{"formula": "TaN", "sg": "P-6m2", "case": "P migration by the vacancy mechanism, WC-type, on N's site, paired with a vacancy of N", "xc": "r2SCAN meta-GGA", "E_mig within the (0 0 1) plane [eV]": 5.12, "max. E_TS over solute jumps [eV]": 4.33}